ordered AlAs0.5P0.5 [No. 160]; DFT (LDA); relative energy vs. the P3m1 ordering with 17% heteroatomic pairs 0.059 meV per atom
YSc2InN4 [No. 119], +1.6% uniaxial strain along [110]; DFT-PBEsol; me* 0.29 m_0
CoGa3O6 [No. 146]; PBE+U; total magnetic moment per atom 0.00 Bohr magnetons per atom
HfSnO4 [R-3m]; LAK; volume per atom 11.0 A^3/atom